At the r²SCAN+rVV10 level, the CdGeAs2 (100)/InGaAs2 (001) [zincblende (100)] interface, coincidence cell 3 shows a minimum atom–atom separation across the interface of 2.41 angstrom.

According to r²SCAN+rVV10, the IrO2 (100)/cubic HfO2 (111) interface has a closest atomic contact across the interface of 1.96 angstrom and an interface dipole potential step ΔV of 0.61 eV.

At the r²SCAN+rVV10 level, the YGe3 (010)/Sb2Se3 (100) interface shows a closest atomic contact across the interface of 2.82 angstrom and an interface dipole potential step ΔV of -2.14 eV.

According to r²SCAN+rVV10, P63/mmc La(0001) on Pna21 BeSiN2(100) has a closest atomic contact across the interface of 2.37 angstrom and an interface dipole potential step ΔV of -0.66 eV.

According to r²SCAN+rVV10, the Nb3Si2 (100)/MgMoN2 (0001) interface has a closest atomic contact across the interface of 2.15 angstrom and an interface dipole potential step ΔV of 0.39 eV.

At the r²SCAN+rVV10 level, the VN (100)/MgMoN2 (10-12) interface shows a closest atomic contact across the interface of 2.00 angstrom and an interface dipole potential step ΔV of -0.60 eV.

According to r²SCAN+rVV10, the cubic C (110)/Cu2GeS3 (010) interface has a closest atomic contact across the interface of 1.83 angstrom.

At the r²SCAN+rVV10 level, the SrSn (111)/Ca3SiO (100) interface shows a closest atomic contact across the interface of 2.93 angstrom and an interface dipole potential step ΔV of 1.35 eV.

At the r²SCAN+rVV10 level, the Cu (100)/SrBi2Ta2O9 (100) interface shows a closest atomic contact across the interface of 1.92 angstrom and an interface dipole potential step ΔV of -1.01 eV.

At the r²SCAN+rVV10 level, the NbSe2 (0001)/CaMg2As2 (0001) interface shows a closest atomic contact across the interface of 2.65 angstrom and an interface dipole potential step ΔV of 1.77 eV.

According to r²SCAN+rVV10, the WSi2 (110)/BaO2H2 (10-1) interface has a closest atomic contact across the interface of 2.13 angstrom and an interface dipole potential step ΔV of 2.25 eV.

According to r²SCAN+rVV10, Fm-3m YSb(100) on P4/nmm SnO(001) has a closest atomic contact across the interface of 3.25 angstrom and an interface dipole potential step ΔV of 0.10 eV.

At the r²SCAN+rVV10 level, the ZrPtGe (100)/tetragonal BaTiO3 (100) interface shows a closest atomic contact across the interface of 2.15 angstrom and an interface dipole potential step ΔV of -0.78 eV.

According to r²SCAN+rVV10, the CrSi2 (10-10)/PbS (100) interface has a closest atomic contact across the interface of 2.24 angstrom.

According to r²SCAN+rVV10, P-6m2 WC(10-10) on P42/mnm GeO2(100) has a closest atomic contact across the interface of 2.10 angstrom and an interface dipole potential step ΔV of -1.85 eV.

At the r²SCAN+rVV10 level, the HfB2 (10-11)/AlAs (110) interface shows a closest atomic contact across the interface of 2.08 angstrom and an interface dipole potential step ΔV of -0.08 eV.